DFT results

r²SCAN+rVV10 gives centrosymmetric orthorhombic (Pbcn) Hf0.5Zr0.5O2 with Sc dopants on 9.38% and V dopants on 9.38% of the metal sites (zero pressure, one Hf13Zr13Sc3V3O64 SQS) an effective coordination number (ECN) of Sc of 5.7, an average bond length lav of Sc of 2.095 angstrom, an effective coordination number (ECN) of Hf of 5.7, an average bond length lav of Hf of 2.072 angstrom, an effective coordination number (ECN) of Zr of 5.7 and an average bond length lav of Zr of 2.087 angstrom.